Nb2Pb in I4/mmm | LDA+SOC | calculated E_g: 0.00 eV
Al₂Pt₃Sr in P6/mmm, with the lattice vectors of LaPt₃Al₂ | DFT-HSE06 | calculated E_g: 0.00 eV